First-principles data

* BaIrIn2 (001) (Cmcm), 16.1 Å thick layer: r2SCAN density of states within about 0.2 eV of the Fermi energy 0.500 states/eV per atom
* Ti2Pt3Zn2 (R-3m), (0001) surface, 6.6 Å film: r2SCAN density of states within about 0.2 eV of the Fermi energy 0.576 states/eV per atom
* Nb4N5 (I4/m): TM density of states within about 0.2 eV of the Fermi energy 0.215 states/eV per atom
* La3MnGa3Ge2 (10-10) (P-62m), 18.7 Å thick layer: HSE06 (remark: not the ground state) density of states within about 0.2 eV of the Fermi energy 0.370 states/eV per atom, electron spin polarization in an energy window around E_F -6.40 %, maximum site-projected spin moment 4.112 Bohr magnetons
* MgZrPd2, (110)-oriented slab, ~9 Å thick, outermost Mg replaced by Sn: PBEsol (remark: doubtful) density of states within about 0.2 eV of the Fermi energy 0.736 states/eV per atom
* Sn3Ge4C (11-20) (P3m1), 10.1 Å thick layer: HSE06 density of states within about 0.2 eV of the Fermi energy 0.217 states/eV per atom
* FeSn4 (101) (P4/mcc), 8.5 Å thick layer: r2SCAN density of states within about 0.2 eV of the Fermi energy 0.395 states/eV per atom, electron spin polarization in an energy window around E_F -12.25 %, maximum site-projected spin moment 2.308 Bohr magnetons
* Nb3VN4 (P3m1): PBEsol density of states within about 0.2 eV of the Fermi energy 0.392 states/eV per atom
* VHfNbC3 (11-20) (P3m1), 7.8 Å thick layer: r2SCAN density of states within about 0.2 eV of the Fermi energy 0.360 states/eV per atom
* Y3Au2Ga (110) (P4/mmm), 7.5 Å thick layer: PBEsol density of states within about 0.2 eV of the Fermi energy 0.935 states/eV per atom
* Ba2Pt6GeAs (R-3m): HSEsol density of states within about 0.2 eV of the Fermi energy 0.346 states/eV per atom
* CdHg2Te3 (F222): OFR2 density of states within about 0.2 eV of the Fermi energy 0.382 states/eV per atom
* NiCuAl2 (11-20) (R3m), 6.8 Å thick layer: HSE06 density of states within about 0.2 eV of the Fermi energy 0.432 states/eV per atom
* CoCu2Al4 (C2/m): HSE06 density of states within about 0.2 eV of the Fermi energy 0.308 states/eV per atom
* Zr2Co2Sn (100) (P4/mbm), 3.5 Å thick layer: MGGAC density of states within about 0.2 eV of the Fermi energy 0.833 states/eV per atom
* YbCu2Si2 (100) (I4/mmm), 3.9 Å thick layer: HSE06 (remark: doubtful) density of states within about 0.2 eV of the Fermi energy 0.522 states/eV per atom
* FrVTe2 (C2/c), (100) surface, 11.3 Å film: PBEsol density of states within about 0.2 eV of the Fermi energy 0.777 states/eV per atom, electron spin polarization in an energy window around E_F 44.20 %, maximum site-projected spin moment 2.101 Bohr magnetons
* L12 Fe3Ni (Pm-3m), (111) surface, 4.0 Å film: WC density of states within about 0.2 eV of the Fermi energy 1.159 states/eV per atom, electron spin polarization in an energy window around E_F -68.43 %, maximum site-projected spin moment 2.693 Bohr magnetons
* Sc2BiO (P4/nmm), (001) surface, 8.3 Å film: mBEEF density of states within about 0.2 eV of the Fermi energy 0.702 states/eV per atom
* BaLaAu4 (P6/mmm): PBEsol density of states within about 0.2 eV of the Fermi energy 0.566 states/eV per atom, Voigt–Reuss–Hill shear modulus 15.48 GPa, polycrystalline Young's modulus (Hill) 42.96 GPa, elastic tensor component C11 116.2 GPa, elastic tensor component C12 93.85 GPa, elastic tensor component C13 37.98 GPa
* TaWSe4 (Pmma), sheet, 2 layers: r2SCAN+rVV10 density of states within about 0.2 eV of the Fermi energy 0.469 states/eV per atom
* HfRuPdGa (100) (I-4m2), 4.2 Å thick layer: HSEsol density of states within about 0.2 eV of the Fermi energy 0.450 states/eV per atom
* TaSi2C3 (110) (Cmc21), 14.7 Å thick layer: r2SCAN density of states within about 0.2 eV of the Fermi energy 0.303 states/eV per atom
* PdNi2P, (010)-oriented slab, with a thickness of about 8 Å, orientation given in the ordered crystal's own axes: r2SCAN density of states within about 0.2 eV of the Fermi energy 0.579 states/eV per atom
* V3C (Pmmn), (100) surface, 6.2 Å film: PBEsol density of states within about 0.2 eV of the Fermi energy 1.111 states/eV per atom, electron spin polarization in an energy window around E_F -26.54 %, maximum site-projected spin moment 0.653 Bohr magnetons
* RuRhPt2Al4 (P4mm), (110) surface, 10.9 Å film: HSE06 density of states within about 0.2 eV of the Fermi energy 0.260 states/eV per atom
* SrCa2Al (110) (P4/mmm), 8.0 Å thick layer: LDA density of states within about 0.2 eV of the Fermi energy 0.961 states/eV per atom
* MnPdTe4, (010)-oriented slab, t_film ≈ 8 Å, surface ∥ parent {11-20}_hex: HSE06 (remark: doubtful) density of states within about 0.2 eV of the Fermi energy 0.328 states/eV per atom, electron spin polarization in an energy window around E_F 38.50 %
* Nb3CrAl2C2 (P3m1): PBEsol density of states within about 0.2 eV of the Fermi energy 0.436 states/eV per atom, Voigt–Reuss–Hill shear modulus 122.3 GPa, polycrystalline Young's modulus (Hill) 301.1 GPa, elastic tensor component C11 335.9 GPa, elastic tensor component C12 97.80 GPa, elastic tensor component C13 126.5 GPa
* FePt3Ga (001) (C2/c), 6.6 Å thick layer: PBEsol density of states within about 0.2 eV of the Fermi energy 0.664 states/eV per atom, maximum site-projected spin moment 3.170 Bohr magnetons
* Cu2Sn3, (0001) film, about 8 Å thick: PBEsol density of states within about 0.2 eV of the Fermi energy 0.625 states/eV per atom
* Ta6Ru5Rh (100) (C2/m), 6.2 Å thick layer: PBEsol density of states within about 0.2 eV of the Fermi energy 0.930 states/eV per atom